Sc3CoAl3Sn2 (10-10) [#189], film thickness 12.0 Å; HSE06; work function 3.83 eV
Pd4AuIn (010) [#12], film thickness 3.9 Å; SevenNet-l3i5 (machine-learned potential); surface energy 1.35 J/m2
CaMg6ZnO8 [P4/mmm], neutral O vacancy (next to 2 Ca, 2 Mg and 2 Zn), 32-atom cell; HSE06; computed largest spacing between adjacent energy levels near the Fermi level 1.964 eV; computed energy gap between occupied and unoccupied states 1.758 eV
Cd2Zn5S6Te [#160], neutral V_Cd (site 2 of 2), supercell size: 42 atoms, reference: pure elements; PBEsol; formation enthalpy 3.11 eV
Cr2TaNbF12 [I4/mmm]; LDA; net spin moment 0.28 μB/atom
Ba3HfTi2O9 [#164]; r2SCAN-L; computed largest spacing between adjacent energy levels near the Fermi level 2.303 eV; computed energy gap between occupied and unoccupied states 2.303 eV
Ta5MoN6 [#157], As_N (next to 5 Ta), substituted fraction x = 1/18; HSE06; substitution energy E_sub 6.13 eV
Ca3SnSe4 [#221]; PBEsol; average volume per atom 25.7 Å³ per atom
ZrIrCo4 [#216], Rh_Co, substituted fraction x = 1/16; optB88-vdW; density of states N(E) averaged over approximately EF ± 0.4 eV 1.344 states/eV per atom; degree of spin polarisation around EF -53.17 %; total magnetic moment per cell 22.54 μ_B; maximum local spin moment 1.429 μ_B
Sc4Pd5Ag [#123]; PET-OMat-S (machine-learned potential); isotropic shear modulus μ (Hill approximation) 32.47 GPa; modulus of elasticity (Hill average) 88.72 GPa; C11 136.0 GPa; C12 106.8 GPa; C13 96.27 GPa; C33 127.5 GPa
YPd3Ga4 [#123]; PBEsol; density of states N(E) averaged over approximately EF ± 0.4 eV 0.475 states/eV per atom
NbSe2 [P63/mmc], In substituting for Nb (site 2 of 2), 1 in 12; rev-vdW-DF2 (remark: doubtful: it includes the strain energy of another functional's geometry); substitution energy E_sub 3.12 eV
B2NP [#26], S_P, substituted fraction x = 1/16; r2SCAN; substitution energy E_sub 1.65 eV
Ta6Nb5 (100) [#12], film thickness 5.9 Å; r2SCAN; surface energy 2.75 J/m2
NaAlSe2 [I-42d], (110) surface, 9.4 Å film; PBEsol+D3; electron affinity 2.71 eV
TaW6Mo [#65], neutral V_Ta, supercell size: 32 atoms, reference: pure elements; PBEsol; formation enthalpy 4.27 eV